HSE gives a Fe(i) center in diamond-cubic Ge (Fd-3m) (at the measured lattice, charge +1, spin 3/2, about C3v symmetry, nucleus: Ge with 4 Ge at 2.44 to 2.49 Å and 1 Fe at 2.92 Å, 2.92 Å from the atom with the most spin, mean of 3 alike) (remark: the isotropic part lacks core polarization) an isotropic ⁷³Ge hyperfine constant of -3.18 MHz and a ⁷³Ge anisotropic hf coupling A_aniso (A∥ = A_iso + 2A_aniso) of 0.18 MHz.